First-principles data

amorphous InGaZnO4 of low density (5.53 g/cm³), O atom (bonded to 1 Ga and 2 Zn; to 1 In, 1 Ga and 2 Zn without the defect; 3.33 Å from the defect) at interstitial H (charge -1; as H on metal; nearest metals In at 1.7 Å, Zn at 2.7 Å, In at 2.7 Å, Zn at 3.9 Å and Ga at 3.9 Å)
functional: r2SCAN
remark: not checked against measurements; a learned potential made the glass; usually not the lowest form at this charge; includes a lasting rearrangement of the glass; without the cell's charged background, about 0.2 eV higher per unit of positive charge; with the core hole its sign may differ
initial-state O 1s binding-energy shift (relative to its element's mean in the defect-free film): 0.18 eV
initial-state O 1s binding-energy shift (relative to the same atom without the defect): -0.16 eV

In-Ga-Zn oxide (amorphous, 5:1:6 metal atomic ratio), O atom (bonded to 2 In, 1 Ga and 1 Zn; 2.99 Å from the defect) at interstitial H (charge -1; as H on metal; nearest metals Zn at 1.7 Å, Zn at 1.7 Å, Ga at 2.8 Å, Zn at 3.0 Å and In at 3.1 Å)
functional: r2SCAN
remark: not checked against measurements; a learned potential made the glass; usually not the lowest form at this charge; without the cell's charged background, about 0.2 eV higher per unit of positive charge; with the core hole its sign may differ
initial-state O 1s binding-energy shift (relative to its element's mean in the defect-free film): 0.21 eV
initial-state O 1s binding-energy shift (relative to the same atom without the defect): 0.07 eV

amorphous In-Ga-Zn oxide (In:Ga:Zn = 1:3:6), O atom (bonded to 1 Ga and 2 Zn; 2.51 Å from the defect) at an O vacancy (charge +2; the missing O was bonded to 1 In and 3 Zn; nearest metals Zn at 2.2 Å, In at 2.4 Å, Zn at 2.8 Å, Ga at 3.0 Å and Zn at 3.0 Å)
functional: r2SCAN
remark: not checked against measurements; a learned potential made the glass; without the cell's charged background, about 0.2 eV higher per unit of positive charge; with the core hole its sign may differ
initial-state O 1s binding-energy shift (relative to its element's mean in the defect-free film): -0.04 eV
initial-state O 1s binding-energy shift (relative to the same atom without the defect): 0.14 eV

In-Ga-Zn oxide (amorphous, 4:2:3 metal atomic ratio), O atom (bonded to 1 In, 1 Ga and 1 Zn; 3.33 Å from the defect) at an O vacancy (charge +2; the missing O was bonded to 1 In, 1 Ga and 1 Zn; nearest metals Zn at 2.0 Å, Ga at 2.5 Å, In at 2.5 Å, Zn at 3.2 Å and Ga at 3.6 Å)
functional: r2SCAN
remark: not checked against measurements; a learned potential made the glass; without the cell's charged background, about 0.2 eV higher per unit of positive charge; with the core hole its sign may differ
initial-state O 1s binding-energy shift (relative to its element's mean in the defect-free film): 0.13 eV
initial-state O 1s binding-energy shift (relative to the same atom without the defect): 0.41 eV